First-principles data

PBEsol predicts that CsSb2 (Fd-3m) has a crystal density of 6.196 g/cm3, a mean NN distance of 3.481 angstrom, a unit-cell edge length a of 9.311 angstrom and an average of the 16 shortest interatomic distances from the Cs site of 3.903 angstrom.
PBE predicts that Cr6GaBi (P-6m2) has a crystal density of 8.790 g/cm3, a mean NN distance of 2.485 angstrom, a unit-cell edge length a of 5.508 angstrom, a c of 4.248 angstrom and an average of the 12 shortest interatomic distances from the Cr site of 2.687 angstrom.
PBEsol gives In2Al2P3Bi (Pm) a crystal density of 4.790 g/cm3, a mean NN distance of 2.486 angstrom, a unit-cell edge length a of 7.192 angstrom, a length of lattice vector b of 4.115 angstrom, a c of 7.264 angstrom and a ∠(a, c) of the conventional cell of 109.2 degrees.
PBEsol gives HfSi4Ge5 (Cm) a crystal density of 4.849 g/cm3, a mean NN distance of 2.417 angstrom, a unit-cell edge length a of 6.821 angstrom, a length of lattice vector b of 3.938 angstrom, a c of 16.83 angstrom and a ∠(a, c) of the conventional cell of 97.67 degrees.
PBE gives WTaO4 (P-42_1m) a crystal density of 10.11 g/cm3, a mean NN distance of 2.011 angstrom, a unit-cell edge length a of 4.970 angstrom, a c of 5.700 angstrom and an average of the 6 shortest interatomic distances from the Ta site of 2.077 angstrom.
PBEsol gives Ba2SnTi3O9 (P4/mmm) a crystal density of 6.130 g/cm3, a mean NN distance of 2.128 angstrom, a unit-cell edge length a of 3.949 angstrom, a c of 11.83 angstrom and an average of the 12 shortest interatomic distances from the Sn site of 2.767 angstrom.
PBE gives Ca4Li2PbBi (R-3m) a crystal density of 4.221 g/cm3, a mean NN distance of 3.309 angstrom, a unit-cell edge length a of 5.478 angstrom, a c of 26.81 angstrom and an average of the 14 shortest interatomic distances from the Li site of 3.576 angstrom.
PBEsol predicts that CoRu2Ni (Cm) has a crystal density of 11.14 g/cm3, a mean NN distance of 2.519 angstrom, a unit-cell edge length a of 8.538 angstrom, a length of lattice vector b of 2.586 angstrom, a c of 4.386 angstrom and a ∠(a, c) of the conventional cell of 100.2 degrees.
PBE predicts that Fe3GeS4O (P-6m2) has a crystal density of 4.163 g/cm3, a mean NN distance of 2.223 angstrom, a unit-cell edge length a of 7.038 angstrom, a c of 3.575 angstrom and an average of the 5 shortest interatomic distances from the Fe site of 2.463 angstrom.
PBEsol predicts that Co3Mn (Pm-3m) has a crystal density of 9.488 g/cm3, a mean NN distance of 2.429 angstrom, a unit-cell edge length a of 3.436 angstrom and an average of the 12 shortest interatomic distances from the Co site of 2.429 angstrom.
r²SCAN gives Fe7Co (Im-3m) ((001) in-plane biaxial strain of -1%) a crystal density of 8.130 g/cm3, a mean NN distance of 2.462 angstrom, a distance from iron to the closest atom in its first coordination shell of 2.462 angstrom, a longest Fe–X distance (X = first-shell neighbor) of 2.462 angstrom and a lattice strain Δd/d0 of the (001) planes of 1.387 %.
LDA predicts that C15 TiCo2 (Fd-3m) has a crystal density of 8.069 g/cm3, a mean NN distance of 2.425 angstrom, a unit-cell edge length a of 6.486 angstrom and an average of the 16 shortest interatomic distances from the Ti site of 2.719 angstrom. As measured, it has a = 6.704 Å (MgCu2 type (C15), Ti-rich side, X-ray diffraction).